Simulation summary

## (111)-twinned MnP-type NiSi with Si replaced by Ti at the twin boundary, 0.88 solute atoms per nm²
RPBE results
remark: not checked against measurements
segregation energy from the same sort of site in bulk NiSi (negative if bound) (most stable site): -0.39 eV